PET-OMAD-S (machine-learned potential) predicts that Na2MgZnSTe2 [Cm] has a lowest zone-center optical phonon frequency (negative if imaginary) of 46.54 cm⁻¹.
HSE06 predicts that YPdP [P63/mmc] (+3% biaxial strain in the (0001) plane, other dimensions held) has a lowest zone-center optical phonon frequency (negative if imaginary) of -26.58 cm⁻¹.
HSE06 predicts that Ba2CaLaSb2 [P-4m2] (fixed Ba2CaScSb2 cell) has a lowest zone-center optical phonon frequency (negative if imaginary) of -92.37 cm⁻¹.
MACE-MPA-0 (machine-learned potential) predicts that In2Al4P3Sb3 [P3m1] ((11-20) biaxial strain, ε = -1%) has a lowest zone-center optical phonon frequency (negative if imaginary) of 25.63 cm⁻¹.
PBEsol predicts that AlB3N3Sb [R3m] (on the lattice of AlB3N3As) has a lowest zone-center optical phonon frequency (negative if imaginary) of 47.39 cm⁻¹.
N12 predicts that ZnPtAs [F-43m] has a lowest zone-center optical phonon frequency (negative if imaginary) of 135.6 cm⁻¹.
PBEsol predicts that LaYGa2Si2 [P-3m1] has a lowest zone-center optical phonon frequency (negative if imaginary) of 63.23 cm⁻¹, an ab-plane electron-phonon resistivity at 300 K of 22.46 uOhm cm, a ρ_ph(300 K) along c of 38.13 uOhm cm, an electron-phonon coupling strength λ of 0.198 and an electron mean free path at 300 K of 12.84 nm.
PET-MAD-S 1.6 (machine-learned potential) predicts that Ba2Zn4Bi3P [C222] ((001) biaxial strain, ε = +1.5%) (remark: doubtful: it relaxed to a cell whose proportions differ from the given one's by over 8%) has a lowest zone-center optical phonon frequency (negative if imaginary) of 36.69 cm⁻¹.
r2SCAN predicts that TaNb4Mo [Cmmm] (uniaxial ε_[100] = +2%, ε_⊥ = 0) has a lowest zone-center optical phonon frequency (negative if imaginary) of 111.6 cm⁻¹.
BEEF-vdW gives In2Al2N3P [Cm] (ε_[001] = +1.5%, uniaxial) a lowest zone-center optical phonon frequency (negative if imaginary) of 88.53 cm⁻¹.
SG4 predicts that MgHgSe2 [R-3m] has a lowest zone-center optical phonon frequency (negative if imaginary) of 57.24 cm⁻¹.
PBEsol predicts that Hf5Cd [P4/mmm] (ε_[100] = +1%, uniaxial) has a lowest zone-center optical phonon frequency (negative if imaginary) of 52.52 cm⁻¹.
PBEsol gives RbLiCl2 [Cmcm] a lowest zone-center optical phonon frequency (negative if imaginary) of 14.07 cm⁻¹, a mean clamped-ion dielectric constant of 2.545 and a direction-averaged n(0) of 1.595.
EDIP (force field) predicts that 3C-SiC [F-43m] (+0.5% biaxial strain in the (111) plane) has a lowest zone-center optical phonon frequency (negative if imaginary) of 1086 cm⁻¹.
PBEsol gives FeCu4S4 [I-42m] (at 4.5 GPa) a lowest zone-center optical phonon frequency (negative if imaginary) of 77.44 cm⁻¹.
MACE-MPA-0 (machine-learned potential) gives Hf4SnC2As [P-6m2] a lowest zone-center optical phonon frequency (negative if imaginary) of 59.03 cm⁻¹.
PET-OMat-S (machine-learned potential) gives RuNi2Cu [P-6m2] a lowest zone-center optical phonon frequency (negative if imaginary) of 93.65 cm⁻¹.
r2SCAN+D3(BJ)-ATM gives LiAgGa2S4 [I-4] a lowest zone-center optical phonon frequency (negative if imaginary) of 61.57 cm⁻¹, a mean clamped-ion dielectric constant of 5.364, a direction-averaged n(0) of 2.316 and an optical birefringence (extraordinary minus ordinary) of -0.005.
PBEsol predicts that C [Fd-3m] ((110) biaxial strain, ε = -2.4%) has a lowest zone-center optical phonon frequency (negative if imaginary) of 1329 cm⁻¹, a lattice thermal conductivity at 300 K, averaged over x, y and z of 2877 W/(m·K) and an average κ_L at 300 K (isotopically pure) of 3860 W/(m·K). When unstrained C (diamond, Fd-3m) is measured, the thermal conductivity is 2000 W/(m K) (type I).
PBEsol gives wolframite-type ScNbO4 (ε_[001] = -2%, uniaxial) a lowest zone-center optical phonon frequency (negative if imaginary) of 137.1 cm⁻¹, a mean clamped-ion dielectric constant of 5.460 and a direction-averaged n(0) of 2.337.
PBEsol gives CdTiTa [P4/nmm] a lowest zone-center optical phonon frequency (negative if imaginary) of 78.97 cm⁻¹, an ab-plane electron-phonon resistivity at 300 K of 24.57 uOhm cm, a ρ_ph(300 K) along c of 71.13 uOhm cm, an electron-phonon coupling strength λ of 0.408 and an electron mean free path at 300 K of 5.706 nm.
SG4 predicts that SrIrZn2 [R3m] has a lowest zone-center optical phonon frequency (negative if imaginary) of 66.83 cm⁻¹.
PBEsol gives Nb2Cr3Mo [R-3m] (+0.5% biaxial strain in the (0001) plane) a lowest zone-center optical phonon frequency (negative if imaginary) of 158.5 cm⁻¹.
PBEsol gives CdSb2 [P-3m1] a lowest zone-center optical phonon frequency (negative if imaginary) of 92.80 cm⁻¹, an ab-plane electron-phonon resistivity at 300 K of 20.67 uOhm cm, a ρ_ph(300 K) along c of 21.14 uOhm cm, an electron-phonon coupling strength λ of 0.822 and an electron mean free path at 300 K of 6.564 nm.